According to r2SCAN+rVV10, monoclinic (P21/c) Hf0.5Zr0.5O2 with Fe on 18.8% of the cation sites and compensating vacancies on 4.69% of the O sites (stress-free, one quasi-random Hf13Zr13Fe6O61 cell) (remark: not checked against measurements; an electronic state is unsure) has a mean optical permittivity of 4.94.
At the r2SCAN meta-GGA level, P42/nmc Hf0.5Zr0.5O2 containing 6.25 cation% Ga, 6.25 cation% Sc and compensating vacancies on 3.12% of O sites (stress-free, one quasi-random Hf14Zr14Ga2Sc2O62 cell) (remark: not checked against measurements) shows a mean optical permittivity of 4.83.
According to HSE06 hybrid DFT, Ga-doped polar orthorhombic Hf0.5Zr0.5O2 (Pca2₁) with Ga on 6.25% of cation sites and charge-compensating vacancies on 1.56% of O sites (stress-free, one quasi-random Hf15Zr15Ga2O63 cell) (remark: not checked against measurements) has a mean optical permittivity of 4.49.
According to DFT (PBEsol), tetragonal (P42/nmc) Hf0.5Zr0.5O2 doped with Sc on 6.25% of the cation sites, with compensating vacancies on 1.56% and uncompensated vacancies on 3.12% of the O sites (stress-free, one quasi-random Hf15Zr15Sc2O61 cell) (remark: not checked against measurements; the tetragonal cell is distorted, and is tetragonal only on average) has a mean optical permittivity of 5.81.
At the DFT (PBEsol) level, Hf0.5Zr0.5O2 with the monoclinic P21/c structure and 6.25% cationic substitution by Sn (stress-free, one quasi-random Hf15Zr15Sn2O64 cell) (remark: not checked against measurements) shows a mean optical permittivity of 5.12.
According to r2SCAN meta-GGA, monoclinic (P21/c) HfO2 with Ga on 18.8% of the cation sites and compensating vacancies on 4.69% of the O sites (stress-free, one quasi-random Hf26Ga6O61 cell) (remark: not checked against measurements) has a mean optical permittivity of 4.37.
According to r2SCAN+rVV10, tetragonal (P42/nmc) Hf0.5Zr0.5O2 with Er on 6.25% of the cation sites and compensating vacancies on 1.56% of the O sites (clamped to the polar phase's (001) plane at -2% biaxial strain, in its own lowest orientation, one quasi-random Hf15Zr15Er2O63 cell) (remark: not checked against measurements) has a mean optical permittivity of 4.90.
At the r2SCAN meta-GGA level, monoclinic P21/c HfO2 with 18.8% cation-site Cr doping and 4.69% of O sites vacant for charge compensation (stress-free, one quasi-random Hf26Cr6O61 cell) (remark: not checked against measurements) shows a mean optical permittivity of 4.66.
At the HSE06 hybrid DFT level, Mn-doped tetragonal (P42/nmc) ZrO2 with Mn on 9.38% of cation sites and compensating vacancies on 4.69% of O sites (stress-free, one quasi-random Zr29Mn3O61 cell) (remark: not checked against measurements; an electronic state is unsure) shows a mean optical permittivity of 4.64.
At the DFT (PBEsol) level, Ga-doped tetragonal (P42/nmc) Hf0.5Zr0.5O2 with Ga on 12.5% of cation sites and compensating vacancies on 3.12% of O sites (clamped to the polar phase's (001) plane at -2% biaxial strain, in its own lowest orientation, one quasi-random Hf14Zr14Ga4O62 cell) (remark: not checked against measurements; the tetragonal cell is distorted, and is tetragonal only on average) shows a mean optical permittivity of 5.22.
According to DFT (PBEsol), Al- and Ta-codoped o-ZrO2 (Pca2₁), Al at 6.25% and Ta at 6.25% of the cation sublattice (stress-free, one quasi-random Zr28Al2Ta2O64 cell) (remark: not checked against measurements) has a mean optical permittivity of 5.46.
At the r2SCAN+rVV10 level, polar orthorhombic (Pca21) HfO2 with W on 12.5% of the cation sites and compensating vacancies on 6.25% of the cation sites (stress-free, one quasi-random Hf26W4O64 cell) (remark: not checked against measurements) shows a mean optical permittivity of 4.83.
According to DFT-LDA, Mn-doped tetragonal (P42/nmc) Hf0.5Zr0.5O2 with Mn on 9.38% of cation sites and compensating vacancies on 4.69% of O sites (stress-free, one quasi-random Zr15Hf14Mn3O61 cell) (remark: not checked against measurements; the tetragonal cell is distorted, and is tetragonal only on average) has a mean optical permittivity of 5.40.
At the DFT-LDA level, tetragonal (P42/nmc) HfO2 with Ge on 25% of the cation sites (stress-free, one quasi-random Hf24Ge8O64 cell) (remark: not checked against measurements; the tetragonal cell is distorted, and is tetragonal only on average; the cell is held, and may deform if free) shows a mean optical permittivity of 5.01.
According to r2SCAN+rVV10, tetragonal (P42/nmc) HfO2 with Nb on 3.12% of the cation sites and N on 1.56% of the anion sites (stress-free, one quasi-random Hf31NbO63N cell) (remark: not checked against measurements) has a mean optical permittivity of 4.86.
At the DFT-LDA level, polar orthorhombic (Pca21) Hf0.5Zr0.5O2 with Ce on 12.5% of the cation sites (stress-free, one quasi-random Hf14Zr14Ce4O64 cell) (remark: not checked against measurements) shows a mean optical permittivity of 5.66.
At the r2SCAN+rVV10 level, monoclinic (P21/c) Hf0.5Zr0.5O2 with Pb on 9.38% of the cation sites and compensating vacancies on 4.69% of the O sites (stress-free, one quasi-random Zr15Hf14Pb3O61 cell) (remark: not checked against measurements) shows a mean optical permittivity of 4.88.
According to r2SCAN+rVV10, tetragonal ZrO2 (P42/nmc) (clamped to the polar phase's (111) plane at +1% biaxial strain, in its own lowest orientation) (remark: not checked against measurements) has a mean optical permittivity of 5.09.
According to DFT (PBEsol), tetragonal (P42/nmc) HfO2 with Ti on 9.38% of the cation sites (stress-free, one quasi-random Hf29Ti3O64 cell) (remark: not checked against measurements; the tetragonal cell is distorted, and is tetragonal only on average; the cell is held, and may deform if free) has a mean optical permittivity of 5.28.
According to DFT-LDA, ZrO2 with the monoclinic P21/c structure and 12.5% cationic substitution by Ge (stress-free, one quasi-random Zr28Ge4O64 cell) (remark: not checked against measurements; the monoclinic phase is strongly distorted) has a mean optical permittivity of 5.20.
At the r2SCAN meta-GGA level, tetragonal (P42/nmc) HfO2 with Sc on 6.25% of the cation sites and Ta on 6.25% of the cation sites (stress-free, one quasi-random Hf28Sc2Ta2O64 cell) (remark: not checked against measurements; the tetragonal cell is distorted, and is tetragonal only on average; the cell is held, and may deform if free) shows a mean optical permittivity of 4.76.
According to HSE06 hybrid DFT, t-phase Hf0.5Zr0.5O2 (P42/nmc) doped with 12.5% Al (cation-site basis) and 6.25% F (anion-site basis) (stress-free, one quasi-random Hf14Zr14Al4O60F4 cell) (remark: not checked against measurements; the tetragonal cell is distorted, and is tetragonal only on average) has a mean optical permittivity of 4.26.
At the DFT (PBEsol) level, ZrO2 in the tetragonal P42/nmc phase with 6.25% cerium substitution on the cation sublattice (clamped to the polar phase's (111) plane at -3% biaxial strain, in its own lowest orientation, one quasi-random Zr30Ce2O64 cell) (remark: not checked against measurements; the tetragonal cell is distorted, and is tetragonal only on average) shows a mean optical permittivity of 5.50.
According to r2SCAN+rVV10, monoclinic ZrO2, space group P21/c, with La on 6.25% and Ta on 6.25% of cation sites (stress-free, one quasi-random Zr28La2Ta2O64 cell) (remark: not checked against measurements) has a mean optical permittivity of 4.93.